GGA-PBEsol run on MgCd2Zn5S8 (P3m1, trigonal) finished: volume = 21 Å³ per atom
PET-OMAD-S (machine-learned potential) run on HfIrCu2 (P4/mmm, tetragonal) finished: volume = 14 Å³ per atom
Stillinger-Weber (force field) run on Cd2Hg2SeTe3 (P3m1, trigonal) finished: volume = 32 Å³ per atom
r²SCAN run on BaMg2Bi2O8 (R-3) finished: volume = 15 Å³ per atom
GGA-PBEsol run on Ti2CrMo3 (R-3m, rhombohedral) finished: volume = 16 Å³ per atom
HSE run on MgZrN2 (I41/amd, tetragonal) finished: volume = 11 Å³ per atom
r²SCAN run on VAl (R-3m) finished: volume = 14 Å³ per atom
SevenNet-l3i5+D3(BJ) (machine-learned potential) run on SiGe3S4Se4 (Imm2) (remark: doubtful: it relaxed to a cell whose proportions differ from the given one's by over 8%) finished: volume = 25 Å³ per atom
MS-B86bl run on BaSrGa (F-43m) finished: volume = 43 Å³ per atom
PET-OMat-S (machine-learned potential) run on half-Heusler ScPdSb (F-43m) finished: volume = 22 Å³ per atom
PET-OMAD-S (machine-learned potential) run on SnGeO4 (I-4m2), at 5 GPa finished: volume = 12 Å³ per atom
PET-MAD-S 1.6 (machine-learned potential) run on Sc4SbTe4 (C2/m), -2% uniaxial strain along [001] finished: volume = 28 Å³ per atom